Simulation summary

## substitutional S on Co sites at the Σ11 (113)[1-10] symmetric tilt grain boundary of fluorite-type CoSi$_2$, substituting for Co 3.6 Å from the boundary plane, one solute atom per 0.94 nm²
DFT-r2SCAN results
remark: not checked against measurements
impurity segregation energy with respect to a substitutional lattice site in bulk CoSi$_2$ (negative if bound): 0.66 eV

## P replacing Si at the CoSi$_2$(111)/w-AlN(000-1) coincidence interface (Si-terminated CoSi$_2$, N-terminated AlN), substituting for Si 2.6 Å from the interface plane, one solute atom per 1.10 nm², matched at 9:13 surface cells, rotated by 13.9°, AlN strained by 0.7% and 0.7%
DFT-r2SCAN results
remark: not checked against measurements; an idealized interface, with no sites tried inside the AlN
impurity segregation energy with respect to a substitutional lattice site in bulk CoSi$_2$ (negative if bound): 0.01 eV